Calculated properties

## substitutional Mn on the Al site at the Σ5(310)[001] symmetric tilt grain boundary of CsCl-type NiAl, boundary loaded with 1.29 solute atoms per nm²
r2SCAN + Landauer transport results
remark: this method missed its lab check on pure metals' clean boundaries; what a magnetic solute adds depends strongly on the functional; may not be converged
spin-up resistance-area product: 1.13 fΩ m²
spin-down areal resistance: 1.25 fΩ m²

## Mo-decorated Σ11 (113)[1$\bar{1}$0] STGB of FCC Cu, on Cu sites, solute coverage 4.72 atoms/nm²
r2SCAN + Landauer transport results
remark: this method missed its lab check on pure metals' clean boundaries; what a magnetic solute adds depends strongly on the functional; the functionals differ on the solute's moment; may not be converged
spin-up resistance-area product: 2.41 fΩ m²
spin-down areal resistance: 1.94 fΩ m²

## Co impurity at the hcp Ru (10$\bar{1}$3)[1$\bar{2}$10] symmetric tilt GB, on Ru sites, solute coverage 4.5 atoms/nm²
PBEsol + Landauer transport results
remark: the same calculation in r2SCAN missed its lab check on pure metals' clean boundaries; the functionals differ widely on the added resistance; what a magnetic solute adds depends strongly on the functional; the functionals differ on the solute's moment; may not be converged
spin-up resistance-area product: 0.818 fΩ m²
spin-down areal resistance: 0.639 fΩ m²

## Σ41 (540)[001] symmetric tilt grain boundary in CsCl-type RuAl
r2SCAN + Landauer transport results
remark: this method missed its lab check on pure metals' clean boundaries; a lower structure may exist; may depend on the cell's size
spin-up resistance-area product: 1.15 fΩ m²
spin-down areal resistance: 1.10 fΩ m²

## Ni-decorated Σ5 (210)[001] symmetric tilt GB in face-centred cubic Rh, on Rh sites, solute coverage 3.1 atoms/nm²
LDA + Landauer transport results
remark: the same calculation in r2SCAN missed its lab check on pure metals' clean boundaries; what a magnetic solute adds depends strongly on the functional; the functionals differ on the solute's moment; may not be converged; its magnetic state is unsure
spin-up resistance-area product: 0.829 fΩ m²
spin-down areal resistance: 0.829 fΩ m²

## Σ5 (310)[001] symmetric tilt grain boundary of Cu3Au-type Al$_{3}$Sc with substitutional Mn on Al sites, boundary loaded with 1.89 solute atoms per nm²
LDA + Landauer transport results
remark: the same calculation in r2SCAN missed its lab check on pure metals' clean boundaries; the functionals differ widely on the added resistance; what a magnetic solute adds depends strongly on the functional; may not be converged
spin-up resistance-area product: 3.58 fΩ m²
spin-down areal resistance: 3.72 fΩ m²

## the Σ5 (210) twin boundary in B20 CoSi
PBEsol + Landauer transport results
remark: the same calculation in r2SCAN missed its lab check on pure metals' clean boundaries; sensitive to the cell, as the crystal has few channels; its magnetic state is unsure
spin-up resistance-area product: 65.0 fΩ m²
spin-down areal resistance: 64.5 fΩ m²

## the Σ7 (21-30)[0001] symmetric tilt grain boundary in hcp Ti
PBEsol + Landauer transport results
remark: the same calculation in r2SCAN missed its lab check; a lower structure may exist; may depend on the cell's size; its magnetic state is unsure
spin-up resistance-area product: 4.80 fΩ m²
spin-down areal resistance: 4.81 fΩ m²